We ran DD-RSH-CAM with spin-orbit coupling on double perovskite strontium aluminum tantalate and found that its calculated smallest vertical gap relative to the band gap E_g, both from DD-RSH-CAM is 0.00 eV.
When HfMgAc2Te6 (space group P21/c) is calculated with DD-RSH-CAM with spin-orbit coupling, the calculated smallest vertical gap relative to the band gap E_g, both from DD-RSH-CAM is 0.14 eV.
When chalcopyrite-type CuPN2 is calculated with DD-RSH-CAM with spin-orbit coupling, the calculated smallest vertical gap relative to the band gap E_g, both from DD-RSH-CAM is 0.44 eV.
We ran DD-RSH-CAM with spin-orbit coupling on Be4Zn3O7 (space group P21) and found that its calculated smallest vertical gap relative to the band gap E_g, both from DD-RSH-CAM is 0.00 eV.
When zavaritskite (bismuth oxyfluoride) (space group P4/nmm) is calculated with DD-RSH-CAM with spin-orbit coupling, the calculated smallest vertical gap relative to the band gap E_g, both from DD-RSH-CAM is 0.00 eV.
When BiAlB2O6 (space group C2) is calculated with DD-RSH-CAM with spin-orbit coupling, the calculated smallest vertical gap relative to the band gap E_g, both from DD-RSH-CAM is 0.33 eV.
When CaBAsO5 (space group P31) is calculated with DD-RSH-CAM with spin-orbit coupling, the calculated smallest vertical gap relative to the band gap E_g, both from DD-RSH-CAM is 0.06 eV.
We ran DD-RSH-CAM with spin-orbit coupling on BiY3O6 (space group P-1) and found that its calculated smallest vertical gap relative to the band gap E_g, both from DD-RSH-CAM is 0.00 eV.